DFT results

compound & case & theory & remark & ²⁹Si A-tensor principal component of least magnitude [MHz] & intermediate-magnitude principal value of the ²⁹Si hyperfine tensor [MHz] & silicon-29 hyperfine interaction along the principal axis of strongest coupling [MHz] \\
\hline
diamond cubic silicon & Cu at an interstitial site paired with a substitutional Zn dopant (Cu$_\text{i}$–Zn$_\text{Si}$), charge +1, spin 1, about C3v symmetry, nucleus: Si with 3 Si at 2.35 Å, 1 Zn at 2.55 Å and 1 Cu at 2.58 Å, with the most spin, mean of 3 alike & HSE06 & the ground state is unsure; probably depends on the cell's size; the isotropic part lacks core polarization & -15.3 & -16.1 & -56.7 \\